r2SCAN+rVV10 predicts that RbSbOSe (Cc) has a V<sub>zz</sub> at the Se nucleus of 31.2 ×10²¹ V/m² and an EFG asymmetry parameter η at the Se site of 0.36.
r2SCAN gives rhombohedral Pd<sub>12</sub>Cu<sub>6</sub>Au (#148) a V<sub>zz</sub> at the Cu nucleus of 0.56 ×10²¹ V/m², an EFG asymmetry parameter η at the Cu site of 0.78, a Cu quadrupolar coupling constant C<sub>Q</sub> (absolute value) of 2.96 MHz and a highest-frequency Cu NQR line of 1.62 MHz.
r2SCAN gives orthorhombic Y<sub>3</sub>RhPt<sub>2</sub>GaSn<sub>2</sub> (#38) a V<sub>zz</sub> at the Sn nucleus of -5.00 ×10²¹ V/m² and an EFG asymmetry parameter η at the Sn site of 0.05.
r2SCAN+U+rVV10 predicts that rhombohedral CrF<sub>3</sub>·3H<sub>2</sub>O (#160) has a V<sub>zz</sub> at the F nucleus of 7.86 ×10²¹ V/m² and an EFG asymmetry parameter η at the F site of 0.63.